1. amorphous InGaO_x (In/Ga = 1/2), Ga atom (neighbours O at 1.80, 1.83 and 1.85 Å; H at 1.70 Å; nearest metal Ga at 3.03 Å; 1.7 Å from the defect) at an O vacancy holding one H (charge +1; as H on metal; the missing O was bonded to 1 In and 3 Ga; nearest metals Ga at 1.9 Å, Ga at 1.9 Å, Ga at 2.4 Å, In at 2.7 Å and Ga at 3.2 Å): r2SCAN ΔSCF (remark: not checked against measurements; a learned potential made the glass; without the cell's charged background, about 0.2 eV higher per unit of positive charge) core-level Ga 2p binding-energy shift (relative to its element's mean in the defect-free film) -0.03 eV
2. amorphous GaZnO_x (Ga/Zn = 1/1), Ga atom (with a share of the trapped electrons; neighbours O at 1.85, 1.85 and 1.94 Å; nearest metal Ga at 2.46 Å; 1.43 Å from the defect) at an O vacancy with one H 2.2 Å away (charge -1; as H on metal; the missing O was bonded to 2 Ga and 2 Zn; the metals nearest to the vacant site are Ga at 1.4 Å, Ga at 1.6 Å, Zn at 2.1 Å, Zn at 2.6 Å and Zn at 2.7 Å): r2SCAN ΔSCF (remark: not checked against measurements; a learned potential made the glass; metals trap two of the electrons; without the cell's charged background, about 0.2 eV higher per unit of positive charge) core-level Ga 2p binding-energy shift (relative to its element's mean in the defect-free film) -0.47 eV
3. amorphous Ga-Zn oxide (Ga:Zn = 5:1), Ga atom (with a share of the trapped electrons; neighbours O at 1.85, 1.89 and 2.01 Å; nearest metal Ga at 2.41 Å; 2.44 Å from the defect) at interstitial H (charge -1; as a hydroxyl; nearest metals Ga at 2.4 Å, Ga at 2.5 Å, Ga at 2.6 Å, Ga at 3.1 Å and Ga at 3.2 Å): LAK ΔSCF on r2SCAN geometries (remark: not checked against measurements; a learned potential made the glass; metals trap two of the electrons; includes a lasting rearrangement of the glass; without the cell's charged background, about 0.2 eV higher per unit of positive charge) core-level Ga 2p binding-energy shift (relative to its element's mean in the defect-free film) -0.31 eV
4. zincblende GaAs [F-43m, No. 216], Mg replacing Ga next to N replacing As, charge -1, atom: Ga with 1 N at 2.02 Å and 3 As at 2.48 to 2.53 Å, 2.0 Å from the defect: r2SCAN ΔSCF (remark: such values missed their lab check, which had only other elements; one k-point can split like atoms by about 0.3 eV) core-level Ga 2p binding-energy shift (relative to the perfect crystal) 0.01 eV, initial-state part of the Ga 2p shift (relative to the perfect crystal) -0.13 eV, final-state (screening) part of the Ga 2p shift (relative to the perfect crystal) 0.14 eV
5. amorphous indium gallium zinc oxide with an atomic ratio of In:Ga:Zn = 1:4:1, Ga atom (neighbours O at 1.95, 1.97, 2.02, 2.04 and 2.10 Å; H at 1.66 Å; nearest metal Zn at 2.74 Å; 1.66 Å from the defect) at interstitial H (charge -1; as H on metal; nearest metals Ga at 1.7 Å, Zn at 1.8 Å, Ga at 2.8 Å, Ga at 3.0 Å and Ga at 3.1 Å): LAK ΔSCF on r2SCAN geometries (remark: not checked against measurements; a learned potential made the glass; usually not the lowest form at this charge; without the cell's charged background, about 0.2 eV higher per unit of positive charge) core-level Ga 2p binding-energy shift (relative to its element's mean in the defect-free film) -0.52 eV
6. amorphous GaZnO_x (Ga/Zn = 2/1), Ga atom (neighbours O at 1.80, 1.85, 1.88 and 1.93 Å; nearest metal Ga at 2.76 Å; 2.39 Å from the defect) at an O vacancy (charge +2; the missing O was bonded to 2 Ga and 1 Zn; nearest metals Ga at 2.0 Å, Ga at 2.4 Å, Zn at 2.9 Å, Ga at 3.0 Å and Zn at 3.7 Å): LAK ΔSCF on r2SCAN geometries (remark: not checked against measurements; a learned potential made the glass; includes a lasting rearrangement of the glass; without the cell's charged background, about 0.2 eV higher per unit of positive charge) core-level Ga 2p binding-energy shift (relative to its element's mean in the defect-free film) 0.66 eV
7. a-Ga2O3, Ga atom (with a share of the trapped electrons; neighbours O at 1.95, 1.97, 1.99 and 2.04 Å; nearest metal Ga at 2.44 Å; 2.59 Å from the defect) at interstitial H (charge -1; as a hydroxyl; nearest metals Ga at 2.4 Å, Ga at 2.6 Å, Ga at 3.0 Å, Ga at 3.4 Å and Ga at 3.4 Å): HSE06 ΔSCF on r2SCAN geometries (remark: not checked against measurements; a learned potential made the glass; metals trap two of the electrons; includes a lasting rearrangement of the glass; without the cell's charged background, about 0.2 eV higher per unit of positive charge) core-level Ga 2p binding-energy shift (relative to its element's mean in the defect-free film) -0.31 eV
8. amorphous indium gallium zinc oxide with an atomic ratio of In:Ga:Zn = 1:3:6, Ga atom (neighbours O at 1.82, 1.83 and 1.90 Å; H at 1.70 Å; nearest metal Zn at 3.08 Å; 1.7 Å from the defect) at an O vacancy holding one H (charge +1; as H on metal; the missing O was bonded to 1 Ga and 2 Zn; nearest metals Zn at 1.8 Å, Ga at 1.8 Å, Ga at 2.8 Å, Zn at 2.9 Å and Zn at 3.4 Å): HSE06 ΔSCF on r2SCAN geometries (remark: not checked against measurements; a learned potential made the glass; without the cell's charged background, about 0.2 eV higher per unit of positive charge) core-level Ga 2p binding-energy shift (relative to its element's mean in the defect-free film) -0.13 eV